a mean-field microkinetic model on RPBE//rev-vdW-DF2 (worse than guessing on published processes) gives thermal (plasma-free) ALD of Ni on Ni(111), Ni(CO)4 + H2O2 chemistry (doses: 10 Pa for 2 s then 100 Pa for 10 s, with 5 s purges) (remark: this model missed its lab check; the model has no sink for the precursor's carbon, so any that stays limits growth; unlimited, CVD-like growth from an endless supply of gas) a net Ni GPC at 100 °C of 740 atoms/nm², a net Ni GPC at 200 °C of 80000 atoms/nm², a net Ni GPC at 300 °C of 170000 atoms/nm² and a net Ni GPC at 400 °C of 160000 atoms/nm².

a mean-field microkinetic model on optB88-vdW//rev-vdW-DF2 (worse than guessing on published processes) predicts that thermal ALD of NiSi on Ni/Si-terminated NiSi(010) (axes b < a < c) from Ni(EtCp)2, then SiH3N(CH3)2 (doses: 10 Pa for 2 s then 100 Pa for 10 s, with 5 s purges) (remark: this model missed its lab check; growth from the precursor alone may be false; the model has no sink for the precursor's carbon, so any that stays limits growth; no growth of NiSi, with solid SiC favoured; that may be false, as this functional puts deposition too far uphill) has a net Ni GPC at 100 °C of 0.00 atoms/nm², a net Si GPC at 100 °C of 0.00 atoms/nm², a net Ni GPC at 300 °C of 0.00 atoms/nm² and a net Si GPC at 300 °C of 0.00 atoms/nm².